{"compound": "Si: silicon with 1 As added and 3 Si removed, in charge state −1, structure 2e1715", "method": "r²SCAN", "E − E_start [eV]": -1.01}